Within PBEsol, Ti2CN(100) (space group Pmmn) (7.5 Å film) is found to have an average nearest-neighbor distance of 2.036 Å, an extent of the slab's atomic coordinates along the surface normal of 6.026 Å and a separation of the closest pair of atoms of 1.969 Å.

Within PBEsol, Ni2CuSn(100) (space group Ama2) (4.2 Å film) is found to have an average nearest-neighbor distance of 2.481 Å, an extent of the slab's atomic coordinates along the surface normal of 2.609 Å and a separation of the closest pair of atoms of 2.391 Å.

GaAl4P4As(11-20) (space group R3m) (3.9 Å film) was studied in r²SCAN, where its average nearest-neighbor distance equals 2.296 Å, its extent of the slab's atomic coordinates along the surface normal equals 2.577 Å and its separation of the closest pair of atoms equals 2.276 Å.

Within r²SCAN, In3PAs2(100) (space group I-4m2) (6.4 Å film) is found to have an average nearest-neighbor distance of 2.592 Å, an extent of the slab's atomic coordinates along the surface normal of 4.819 Å and a separation of the closest pair of atoms of 2.538 Å.

A slab cut parallel to the (11-20) plane of NiAs (about 7 Å thick, with Co for the outermost Ni) was studied in PBEsol, where its average nearest-neighbor distance equals 2.291 Å, its thickness between the outermost atoms equals 5.705 Å and its distance from a substituted site to the nearest host atom in the film equals 2.231 Å.

A slab cut parallel to the (100) plane of WP (about 9 Å thick, with Sb for the outermost P) was studied in PBE, where its average nearest-neighbor distance equals 2.530 Å, its thickness between the outermost atoms equals 9.028 Å and its distance from a substituted site to the nearest host atom in the film equals 2.923 Å.

Ni2GeSi(010) (space group Pmc2_1) (5.7 Å film) was studied in PBE, where its average nearest-neighbor distance equals 2.286 Å, its extent of the slab's atomic coordinates along the surface normal equals 4.290 Å and its separation of the closest pair of atoms equals 2.238 Å.

SiCO4(010) (space group Cc) (11.7 Å film) was studied in PBE, where its average nearest-neighbor distance equals 1.393 Å, its extent of the slab's atomic coordinates along the surface normal equals 10.27 Å and its separation of the closest pair of atoms equals 1.196 Å.